Density: theory against experiment

### WCoB (Pnma)
| source | value | notes |
|---|---|---|
| expt. | 13.69 g/cm³ | - |
| r2SCAN+rVV10 | 14 g/cm³ | calculated |
| PBEsol | 14.02 g/cm³ | calculated |
| r2SCAN | 13.92 g/cm³ | calculated |
| PBE | 13.65 g/cm³ | calculated |

### Zr2AlC MAX phase (P63/mmc)
| source | value | notes |
|---|---|---|
| expt. | 5.3 g/cm³ | theoretical density from lattice parameters |
| PBE | 5.277 g/cm³ | calculated |
| r2SCAN+rVV10 | 5.32 g/cm³ | calculated |
| LDA | 5.518 g/cm³ | calculated |
| PBEsol | 5.406 g/cm³ | calculated |
| r2SCAN | 5.29 g/cm³ | calculated |

### A15 Nb3Pt
| source | value | notes |
|---|---|---|
| expt. | 11.5 g/cm³ | - |
| PBE | 11.26 g/cm³ | calculated |
| r2SCAN | 11.38 g/cm³ | calculated |
| PBEsol | 11.68 g/cm³ | calculated |

### Na3Sr(CO3)(PO4) (P21)
| source | value | notes |
|---|---|---|
| expt. | 3.05 g/cm³ | crawfordite, natural sample, about 0.81 Sr per formula |
| r2SCAN | 3.14 g/cm³ | calculated |

### Cu2(OH)3Cl (Pnma)
| source | value | notes |
|---|---|---|
| expt. | 3.75 g/cm³ | atacamite |
| expt. | 3.76 g/cm³ | atacamite, from specific gravity |
| expt. | 3.8 g/cm³ | atacamite |
| expt. | 3.776 g/cm³ | atacamite |
| r2SCAN+U | 3.76 g/cm³ | calculated |
| r2SCAN | 3.77 g/cm³ | calculated |

### CrB-type YSi (Cmcm)
| source | value | notes |
|---|---|---|
| expt. | 4.53 g/cm³ | X-ray |
| r2SCAN | 4.47 g/cm³ | calculated |
| derived from the RPA on the volume (on r2SCAN's orbitals) | 4.54 g/cm³ | calculated |
| r2SCAN+rVV10 | 4.5 g/cm³ | calculated |
| PBE | 4.481 g/cm³ | calculated |
| PBEsol | 4.611 g/cm³ | calculated |

### aubertite (CuAl(SO4)2Cl·14H2O)
| source | value | notes |
|---|---|---|
| expt. | 1.83 g/cm³ | aubertite, calculated from X-ray cell |
| expt. | 1.815 g/cm³ | aubertite |
| expt. | 1.82 g/cm³ | aubertite |
| r2SCAN+U+rVV10 | 1.9 g/cm³ | calculated |
| r2SCAN+rVV10 | 1.9 g/cm³ | calculated |

### Hf2Al (I4/mcm)
| source | value | notes |
|---|---|---|
| expt. | 10.283 g/cm³ | X-ray |
| r2SCAN+rVV10 | 10.59 g/cm³ | calculated |
| PBE | 10.42 g/cm³ | calculated |
| PBEsol | 10.74 g/cm³ | calculated |
| r2SCAN | 10.5 g/cm³ | calculated |

### NiAs-type VS
| source | value | notes |
|---|---|---|
| expt. | 4.89 g/cm³ | hexagonal, theoretical density |
| PBE | 5.18 g/cm³ | calculated |
| r2SCAN | 5.202 g/cm³ | calculated |
| PBEsol | 5.393 g/cm³ | calculated |

### Ti3O5 (C2/c)
| source | value | notes |
|---|---|---|
| expt. | 4.35 g/cm³ | γ, monoclinic, X-ray density |
| HSE06 | 3.61 g/cm³ | calculated |

### spinel Fe3S4
| source | value | notes |
|---|---|---|
| expt. | 4.079 g/cm³ | 300 K |
| r2SCAN+rVV10 | 4.11 g/cm³ | calculated |
| r2SCAN | 4.05 g/cm³ | calculated |

### Ga2Sn2S5 (Pna21)
| source | value | notes |
|---|---|---|
| expt. | 4.25 g/cm³ | orthorhombic, calculated from X-ray cell |
| expt. | 4.241 g/cm³ | orthorhombic, from X-ray cell |
| r2SCAN | 4.09 g/cm³ | calculated |